Simulation summary

## ordered Ga0.75Al0.25Sb (space group Cm)
MACE-MPA-0 (machine-learned potential) results
atomic volume: 30 Å³ per atom

## ordered Si0.75Ge0.25 (space group P-4m2)
DFT-PBEsol results
atomic volume: 21 Å³ per atom